Simulation summary

When Li₃TlTiSe₄ in P4̄3m (temperature: 600, doping: 21) is calculated with scattering in proportion to the density of states in r2SCAN with spin-orbit coupling, the n-type Seebeck coefficient S (n = 10²¹ cm⁻³, T = 600 K, τ⁻¹ ∝ DOS) is -91 uV/K and the thermoelectric power for 10²¹ holes/cm³ at 600 K assuming a relaxation time inversely proportional to the density of states is 130 uV/K.
We ran Boltzmann transport with scattering in proportion to the density of states (r2SCAN's bands fitted to HSE06's, with spin-orbit coupling) on Cs₂Ni₃S₄ in Fddd (temperature: 600, bands: hse06, doping: 21) and found that its n-type Seebeck coefficient S (n = 10²¹ cm⁻³, T = 600 K, τ⁻¹ ∝ DOS) is -118 uV/K and its thermoelectric power for 10²¹ holes/cm³ at 600 K assuming a relaxation time inversely proportional to the density of states is 102 uV/K.
We ran scattering in proportion to the density of states in r2SCAN with spin-orbit coupling on TiSe₃ in Pmmn (temperature: 600, doping: 21) and found that its n-type Seebeck coefficient S (n = 10²¹ cm⁻³, T = 600 K, τ⁻¹ ∝ DOS) is -89 uV/K and its thermoelectric power for 10²¹ holes/cm³ at 600 K assuming a relaxation time inversely proportional to the density of states is 41 uV/K.
When KLi₃TiSe₄ in R3m (temperature: 600, doping: 21) is calculated with scattering in proportion to the density of states in r2SCAN with spin-orbit coupling, the n-type Seebeck coefficient S (n = 10²¹ cm⁻³, T = 600 K, τ⁻¹ ∝ DOS) is -179 uV/K and the thermoelectric power for 10²¹ holes/cm³ at 600 K assuming a relaxation time inversely proportional to the density of states is 145 uV/K.